With PBEsol+D3(BJ), we obtain for a two-dimensional crystal of Sb2SeS2 an ionization energy of 5.28 eV.
With r²SCAN, we obtain for a two-dimensional crystal of HfSn2S6 (+2.4% in-plane biaxial strain) an ionization energy of 7.11 eV.